Simulation summary

1. gallium zinc oxide (amorphous, 1 Ga per 2 Zn), O atom (bonded to 1 Ga and 3 Zn; 3.04 Å from the defect) at interstitial H (charge -1; as H on metal; nearest metals Zn at 1.6 Å, Zn at 1.7 Å, Zn at 2.0 Å, Zn at 2.7 Å and Zn at 3.4 Å): LAK on r2SCAN geometries (remark: such values missed their lab check; a learned potential made the glass; usually not the lowest form at this charge) nuclear quadrupole coupling constant C_Q of ¹⁷O -3.32 MHz
2. indium zinc oxide (amorphous, 5 In per 1 Zn), O atom (bonded to 3 In; 1.79 Å from the defect) at interstitial H (charge +1; as a hydroxyl; nearest metals In at 2.6 Å, In at 2.7 Å, In at 2.8 Å, In at 2.9 Å and In at 3.1 Å): LAK on r2SCAN geometries (remark: such values missed their lab check; a learned potential made the glass) nuclear quadrupole coupling constant C_Q of ¹⁷O 3.35 MHz
3. amorphous In-Zn oxide (In:Zn = 1:2), O atom (bonded to 2 In and 1 Zn at 2.02 to 2.18 Å), defect-free, quenched sample 5: HSE06 on r2SCAN geometries (remark: such values missed their lab check; a learned potential made the glass) nuclear quadrupole coupling constant C_Q of ¹⁷O 1.93 MHz
4. amorphous In-Ga-Zn oxide (In:Ga:Zn = 1:1:4), O atom (bonded to 2 Ga and 1 Zn; 3.00 Å from the defect) at interstitial H (charge -1; as a hydroxyl; nearest metals Zn at 2.3 Å, Zn at 2.5 Å, Zn at 2.5 Å, Zn at 2.6 Å and Zn at 2.9 Å): DFT-r2SCAN (remark: such values missed their lab check; a learned potential made the glass; metals trap two of the electrons, and in HSE06 such forms are almost never as stable as charge +1; includes a lasting rearrangement of the glass) nuclear quadrupole coupling constant C_Q of ¹⁷O 4.88 MHz, ηQ 0.62
5. gallium zinc oxide (amorphous, 2 Ga per 1 Zn), O atom (bonded to 3 Ga; 2.96 Å from the defect) at interstitial H (charge +1; as a hydroxyl; nearest metals Ga at 2.4 Å, Ga at 2.4 Å, Ga at 2.6 Å, Ga at 2.9 Å and Ga at 2.9 Å): DFT-r2SCAN (remark: such values missed their lab check; a learned potential made the glass; includes a lasting rearrangement of the glass) nuclear quadrupole coupling constant C_Q of ¹⁷O 5.59 MHz, ηQ 0.10
6. indium gallium oxide (amorphous, 1 In per 5 Ga), O atom (of a hydroxyl; neighbours Ga at 1.97 Å (which has 5 O), Ga at 2.09 Å (5 O), Ga at 2.25 Å (5 O); H at 0.964 Å; 0.96 Å from the defect) at interstitial H (charge -1; as a hydroxyl; nearest metals Ga at 2.6 Å, Ga at 2.6 Å, Ga at 2.8 Å, Ga at 2.8 Å and In at 3.0 Å): LAK on r2SCAN geometries (remark: such values missed their lab check; a learned potential made the glass; the structure isn't a minimum in HSE06; metals trap two of the electrons, and in HSE06 such forms are almost never as stable as charge +1; includes a lasting rearrangement of the glass) nuclear quadrupole coupling constant C_Q of ¹⁷O -7.17 MHz, ηQ 0.46
7. amorphous Ga-Zn oxide (Ga:Zn = 5:1), O atom (bonded to 2 Ga and 1 Zn; 3.60 Å from the defect) at an O vacancy holding two H (charge 0; as two H on metals; the missing O was bonded to 3 Ga; nearest metals Ga at 1.7 Å, Ga at 1.9 Å, Ga at 2.1 Å, Zn at 2.9 Å and Ga at 3.0 Å): DFT-r2SCAN (remark: such values missed their lab check; a learned potential made the glass) nuclear quadrupole coupling constant C_Q of ¹⁷O 5.58 MHz, ηQ 0.46
8. indium zinc oxide (amorphous, 1 In per 5 Zn), O atom (bonded to 2 In and 3 Zn at 2.10 to 2.41 Å), non-defective cell, melt-quench realization 6: DFT-r2SCAN (remark: such values missed their lab check; a learned potential made the glass) nuclear quadrupole coupling constant C_Q of ¹⁷O 1.48 MHz, ηQ 0.59
9. indium gallium oxide (amorphous, 1 In per 1 Ga), O atom (bonded to 2 In and 1 Ga; 2.61 Å from the defect) at an O vacancy with one H 3.3 Å away (charge -1; as H on metal; the missing O was bonded to 1 In and 2 Ga; the metals nearest to the vacant site are In at 1.5 Å, Ga at 1.7 Å, Ga at 2.7 Å, Ga at 3.5 Å and In at 3.7 Å): LAK on r2SCAN geometries (remark: such values missed their lab check; a learned potential made the glass; metals trap two of the electrons, and in HSE06 such forms are almost never as stable as charge +1) nuclear quadrupole coupling constant C_Q of ¹⁷O 4.10 MHz
10. low-density a-InGaZnO4 (ρ = 4.75 g/cm³), O atom (bonded to 3 In and 1 Ga; 3.98 Å from the defect) at an O vacancy (charge +2; the missing O was bonded to 3 In and 1 Ga; nearest metals In at 2.0 Å, In at 2.2 Å, Ga at 2.4 Å, In at 2.8 Å and Zn at 3.6 Å): LAK on r2SCAN geometries (remark: such values missed their lab check; a learned potential made the glass; includes a lasting rearrangement of the glass) nuclear quadrupole coupling constant C_Q of ¹⁷O 3.57 MHz
11. indium zinc oxide (amorphous, 2 In per 1 Zn), O atom (bonded to 3 In and 1 Zn at 1.88 to 2.24 Å), non-defective cell, melt-quench realization 8: DFT-r2SCAN (remark: such values missed their lab check; a learned potential made the glass) nuclear quadrupole coupling constant C_Q of ¹⁷O -2.07 MHz, ηQ 0.20
12. gallium zinc oxide (amorphous, 1 Ga per 1 Zn), O atom (bonded to 2 Ga and 1 Zn at 1.83 to 2.01 Å), non-defective cell, melt-quench realization 6: DFT-r2SCAN (remark: such values missed their lab check; a learned potential made the glass; the sign means little, as η is near 1) nuclear quadrupole coupling constant C_Q of ¹⁷O 4.73 MHz, ηQ 0.95
13. non-crystalline In–Ga–Zn oxide with [In]:[Ga]:[Zn] = 1:1:2, O atom (bonded to 2 In and 2 Zn; 3.20 Å from the defect) at an O vacancy holding one H (charge -1; as H on metal; the missing O was bonded to 2 In and 2 Zn; nearest metals Zn at 1.7 Å, Zn at 2.0 Å, In at 2.1 Å, In at 2.1 Å and In at 3.1 Å): LAK on r2SCAN geometries (remark: such values missed their lab check; a learned potential made the glass; it may ionize in a larger cell; metals trap two of the electrons, and in HSE06 such forms are almost never as stable as charge +1; the sign means little, as η is near 1) nuclear quadrupole coupling constant C_Q of ¹⁷O 1.84 MHz
14. non-crystalline In–Ga–Zn oxide with [In]:[Ga]:[Zn] = 3:1:1, O atom (bonded to 3 In and 1 Zn; 3.92 Å from the defect) at an O vacancy (charge +2; the missing O was bonded to 3 In; nearest metals In at 2.2 Å, In at 2.5 Å, In at 3.1 Å, Ga at 3.5 Å and In at 3.5 Å): LAK on r2SCAN geometries (remark: such values missed their lab check; a learned potential made the glass) nuclear quadrupole coupling constant C_Q of ¹⁷O -2.36 MHz
15. non-crystalline In–Ga–Zn oxide with [In]:[Ga]:[Zn] = 2:1:2, O atom (bonded to 2 In and 2 Zn; 3.09 Å from the defect) at interstitial H (charge -1; as H on metal; nearest metals In at 1.8 Å, In at 2.2 Å, Ga at 2.7 Å, Zn at 2.8 Å and Ga at 2.9 Å): HSE06 on r2SCAN geometries (remark: such values missed their lab check; a learned potential made the glass; usually not the lowest form at this charge) nuclear quadrupole coupling constant C_Q of ¹⁷O -1.90 MHz
16. non-crystalline In–Ga–Zn oxide with [In]:[Ga]:[Zn] = 1:3:6, O atom (bonded to 1 Ga and 2 Zn; 2.51 Å from the defect) at an O vacancy holding two H (charge 0; as two H on metals; the missing O was bonded to 2 Ga and 1 Zn; nearest metals Ga at 1.8 Å, Ga at 1.9 Å, Zn at 2.5 Å, Ga at 2.6 Å and Zn at 3.2 Å): HSE06 on r2SCAN geometries (remark: such values missed their lab check; a learned potential made the glass) nuclear quadrupole coupling constant C_Q of ¹⁷O 4.33 MHz
17. amorphous In-Ga-Zn oxide (In:Ga:Zn = 1:4:1), O atom (bonded to 1 In and 2 Ga at 1.87 to 2.15 Å), defect-free, quenched sample 5: DFT-r2SCAN (remark: such values missed their lab check; a learned potential made the glass) nuclear quadrupole coupling constant C_Q of ¹⁷O 3.24 MHz, ηQ 0.78
18. amorphous Ga2O3, O atom (bonded to 3 Ga; 2.79 Å from the defect) at an O vacancy holding one H (charge -1; as H on metal; the missing O was bonded to 3 Ga; nearest metals Ga at 1.4 Å, Ga at 1.7 Å, Ga at 2.1 Å, Ga at 3.1 Å and Ga at 3.5 Å): LAK on r2SCAN geometries (remark: such values missed their lab check; a learned potential made the glass; metals trap two of the electrons) nuclear quadrupole coupling constant C_Q of ¹⁷O 5.80 MHz
19. non-crystalline In–Ga–Zn oxide with [In]:[Ga]:[Zn] = 10:1:1, O atom (bonded to 3 In; 3.05 Å from the defect) at an O vacancy holding one H (charge -1; as H on metal; the missing O was bonded to 3 In and 1 Ga; nearest metals In at 1.8 Å, Ga at 1.9 Å, In at 2.4 Å, In at 2.8 Å and In at 3.4 Å): DFT-r2SCAN (remark: such values missed their lab check; a learned potential made the glass; it may ionize in a larger cell; metals trap two of the electrons, and in HSE06 such forms are almost never as stable as charge +1) nuclear quadrupole coupling constant C_Q of ¹⁷O 4.37 MHz, ηQ 0.67
20. amorphous In-Ga-Zn oxide (In:Ga:Zn = 5:1:6), O atom (bonded to 3 In; 2.58 Å from the defect) at interstitial H (charge +1; as a hydroxyl; nearest metals Zn at 2.4 Å, Ga at 2.5 Å, In at 2.7 Å, In at 2.7 Å and In at 3.0 Å): DFT-r2SCAN (remark: such values missed their lab check; a learned potential made the glass; includes a lasting rearrangement of the glass) nuclear quadrupole coupling constant C_Q of ¹⁷O 4.32 MHz, ηQ 0.78
21. amorphous In-Ga oxide (In:Ga = 1:2), O atom (bonded to 3 In and 1 Ga; 3.09 Å from the defect) at an O vacancy with two H 3.5 and 4.1 Å away (charge 0; as two H on metals; the missing O was bonded to 1 In and 2 Ga; the metals nearest to the vacant site are Ga at 2.0 Å, In at 2.0 Å, Ga at 2.3 Å, In at 3.0 Å and In at 3.5 Å): DFT-r2SCAN (remark: such values missed their lab check; a learned potential made the glass) nuclear quadrupole coupling constant C_Q of ¹⁷O 3.24 MHz, ηQ 0.33
22. amorphous In-Ga-Zn oxide (In:Ga:Zn = 5:1:3), O atom (bonded to 2 In and 1 Ga; 3.65 Å from the defect) at an O vacancy (charge +2; the missing O was bonded to 2 In and 1 Ga; nearest metals In at 1.4 Å, In at 2.5 Å, Zn at 2.9 Å, Ga at 3.0 Å and Zn at 3.3 Å): LAK on r2SCAN geometries (remark: such values missed their lab check; a learned potential made the glass; includes a lasting rearrangement of the glass) nuclear quadrupole coupling constant C_Q of ¹⁷O -2.82 MHz
23. amorphous In-Ga oxide (In:Ga = 3:1), O atom (bonded to 4 In at 2.10 to 2.36 Å), defect-free, quenched sample 7: DFT-r2SCAN (remark: such values missed their lab check; a learned potential made the glass) nuclear quadrupole coupling constant C_Q of ¹⁷O -2.76 MHz, ηQ 0.70
24. amorphous In2O3, O atom (of a hydroxyl; neighbours In at 2.10 Å (which has 6 O), In at 2.27 Å (6 O), In at 2.48 Å (7 O); H at 0.973 Å; 0.97 Å from the defect) at interstitial H (charge +1; as a hydroxyl; nearest metals In at 2.4 Å, In at 2.4 Å, In at 2.5 Å, In at 2.7 Å and In at 3.5 Å): LAK on r2SCAN geometries (remark: such values missed their lab check; a learned potential made the glass; the structure isn't a minimum in HSE06) nuclear quadrupole coupling constant C_Q of ¹⁷O -6.11 MHz, ηQ 0.54
25. amorphous In-Ga-Zn oxide (In:Ga:Zn = 3:1:2), O atom (bonded to 3 In and 1 Ga; 2.76 Å from the defect) at an O vacancy (charge +2; the missing O was bonded to 1 In, 1 Ga and 1 Zn; nearest metals Zn at 1.8 Å, Ga at 2.0 Å, In at 2.6 Å, In at 3.3 Å and In at 3.4 Å): LAK on r2SCAN geometries (remark: such values missed their lab check; a learned potential made the glass; the structure isn't a minimum in HSE06) nuclear quadrupole coupling constant C_Q of ¹⁷O 3.15 MHz
26. non-crystalline In–Ga–Zn oxide with [In]:[Ga]:[Zn] = 2:3:1, O atom (bonded to 1 In and 2 Ga; 3.56 Å from the defect) at an O vacancy holding one H (charge +1; as H on metal; the missing O was bonded to 1 In and 2 Ga; nearest metals Ga at 1.8 Å, In at 2.2 Å, Ga at 2.5 Å, Ga at 3.4 Å and Ga at 3.8 Å): DFT-r2SCAN (remark: such values missed their lab check; a learned potential made the glass) nuclear quadrupole coupling constant C_Q of ¹⁷O 4.93 MHz, ηQ 0.50
27. amorphous In-Ga-Zn oxide (In:Ga:Zn = 3:2:1), O atom (bonded to 4 In; 3.20 Å from the defect) at an O vacancy (charge +2; the missing O was bonded to 4 In; nearest metals In at 2.3 Å, In at 2.5 Å, In at 2.6 Å, In at 2.9 Å and In at 3.2 Å): DFT-r2SCAN (remark: such values missed their lab check; a learned potential made the glass) nuclear quadrupole coupling constant C_Q of ¹⁷O -2.71 MHz, ηQ 0.83